First-principles data

At the r²SCAN level, the (112) surface of LuTaO4 in I41/a (ending in O over 2 O, O and Lu2Ta2) shows an out-of-plane displacement of outer oxygen atoms (positive away from the slab centre) of 0.22 Å.